{"compound": "InSe/PtSe2 vdW heterojunction", "method": "r2SCAN+rVV10 with HSE06 band edges", "remark": "this method failed a lab check: barrier for holes", "VBO (PtSe2 relative to InSe) [eV]": 0.596}
{"compound": "WSeS/MoSe2 vdW heterojunction", "method": "r2SCAN+rVV10 with HSE06 band edges", "remark": "this method failed a lab check: barrier for holes", "VBO (MoSe2 relative to WSeS) [eV]": 0.264}
{"compound": "CF/BiOI vdW heterojunction", "method": "r2SCAN+rVV10 with HSE06 band edges", "remark": "this method failed a lab check: barrier for holes", "VBO (BiOI relative to CF) [eV]": 2.28}
{"compound": "In2Se3-oct/PbFI vdW heterojunction", "method": "r2SCAN+rVV10 with HSE06 band edges", "remark": "this method failed a lab check: barrier for holes", "VBO (PbFI relative to In2Se3-oct) [eV]": -0.113}
{"compound": "HfNCl/WTe2 vdW heterojunction", "method": "r2SCAN+rVV10 with HSE06 band edges", "remark": "this method failed a lab check: barrier for holes", "VBO (WTe2 relative to HfNCl) [eV]": 2.81}
{"compound": "MoTeSe/Mo0.25W0.75Se2 vdW heterojunction", "method": "r2SCAN+rVV10 with HSE06 band edges", "remark": "this method failed a lab check: barrier for holes", "VBO (Mo0.25W0.75Se2 relative to MoTeSe) [eV]": 0.388}
{"compound": "HfNCl/SiH vdW heterojunction", "method": "r2SCAN+rVV10 with HSE06 band edges", "remark": "this method failed a lab check: barrier for holes", "VBO (SiH relative to HfNCl) [eV]": 1.91}
{"compound": "WS2/Mo0.25W0.75Se2 vdW heterojunction", "method": "r2SCAN+rVV10 with HSE06 band edges", "remark": "this method failed a lab check: barrier for holes", "VBO (Mo0.25W0.75Se2 relative to WS2) [eV]": 0.494}
{"compound": "SrFI/MoSTe vdW heterojunction", "method": "r2SCAN+rVV10 with HSE06 band edges", "remark": "this method failed a lab check: barrier for holes", "VBO (MoSTe relative to SrFI) [eV]": 2.48}
{"compound": "ZrNI/MoSSe vdW heterojunction", "method": "r2SCAN+rVV10 with HSE06 band edges", "remark": "this method failed a lab check: barrier for holes", "VBO (MoSSe relative to ZrNI) [eV]": -0.188}
{"compound": "PtTe2/HfNI vdW heterojunction", "method": "r2SCAN+rVV10 with HSE06 band edges", "remark": "this method failed a lab check: barrier for holes", "VBO (HfNI relative to PtTe2) [eV]": -0.729}
{"compound": "WS2 on MoSTe", "method": "r2SCAN+rVV10 with HSE06 band edges", "remark": "this method failed a lab check: barrier for holes", "VBO (MoSTe relative to WS2) [eV]": 1.04}